tetragonal GeO$_2$, nitrogen substitutional on oxygen / HSE06 / distance from the N atom to its nearest neighbour, Ge (charge 0): 1.91 Å / displacement of the N atom from the lattice site (charge 0): 0.02 Å / distance from the N atom to its nearest neighbour, Ge (charge -1): 1.82 Å / displacement of the N atom from the lattice site (charge -1): 0.00 Å